Calculated properties

unsupported 10-cation-layer HfO2 (112) slab cleaved from the tetragonal P42/nmc phase, indexed on a 3.6 × 3.6 × 5.2 Å cell, bare
functional: r2SCAN+rVV10
remark: not checked against measurements; it may have no barrier to the lower form; only metastable
surface excess stress parallel to the cell edge of length 5.04 Å (positive values indicate tension): -3.36 N/m
surface stress component perpendicular to the 5.04 Å axis (positive in tension): 3.41 N/m
magnitude of the surface stress f_xy (x along the 5.04 Å cell edge): 1.31 N/m